First-principles data

With r²SCAN+D3(BJ), we obtain for rhombohedral CoRh3O8 (R-3m) (remark: doubtful: the cell and its end members may not have kept one structure) an energy of mixing from CoO2 and RhO2 in the R-3m structure of 12.46 meV/atom.
Calculations on monoclinic CoRhO4 (P2/m) with RPA@r²SCAN (remark: doubtful: the cell and its end members may not have kept one structure) yield an energy of mixing from CoO2 and RhO2 in the R-3m structure of 22.77 meV/atom.